* Mn2CoAl3 (space group P4/mmm): PET-OMat-S (machine-learned potential) K_0 150 GPa
* FeNi8Au2 (space group C2/m): EAM (force field) K_0 145 GPa
* Ba2LuBiO6 (space group C2/m): BEEF-vdW K_0 111 GPa
* Sc2InS (space group R3m): MACE-MPA-0 (machine-learned potential) K_0 67 GPa
* MoAg (space group Pmma): EAM (force field) K_0 137 GPa
* Ba4Mg3Cd (space group P4/mmm): HSE K_0 17 GPa
* Co7Ni5 (space group Pmm2): MACE-MPA-0 (machine-learned potential) K_0 212 GPa
* Nb5RuGe2 (space group P-4m2): GGA-PBEsol K_0 206 GPa
* Ga2TeSe (space group P3m1): HSE06+D3 K_0 23 GPa
* Co3Pt8 (space group C2/m): EAM (force field) K_0 269 GPa
* MgMn2Pt9 (space group P4/mmm): SevenNet-l3i5 (machine-learned potential) K_0 209 GPa
* TaRu4NiAl2 (space group R-3m): SevenNet-l3i5 (machine-learned potential) K_0 225 GPa
* Rb2GeH5F (space group I4mm), on the lattice of Rb2SiH5F: GGA-PBEsol K_0 20 GPa
* Cu2ZnPbS2Se2 (space group Fmm2): PET-MAD-S 1.6 (machine-learned potential) K_0 63 GPa
* Sr2AgMg (space group P21/m): GGA-PBEsol K_0 24 GPa
* MgIn2SnAs4 (space group P1): PET-MAD-S 1.6 (machine-learned potential) K_0 52 GPa
* TiSiC2 (space group R3m): GGA-PBEsol K_0 189 GPa
* Ni7Ge (space group P-6m2): r²SCAN (remark: doubtful) K_0 208 GPa
* La6CuAgAl6Si4 (space group P-62m): PET-MAD-S 1.6 (machine-learned potential) K_0 66 GPa
* Mg2Ni (space group Fm-3m): DFT-LDA K_0 58 GPa
* MgZrCoRh (space group P-42m): GGA-PBEsol K_0 149 GPa
* InAl4PAs4 (space group R3m): MACE-MPA-0 (machine-learned potential) K_0 76 GPa
* ZrTaNbSb (space group I4/mmm): GGA-PBEsol K_0 156 GPa
* AgSn4 (space group Ccce): r²SCAN K_0 56 GPa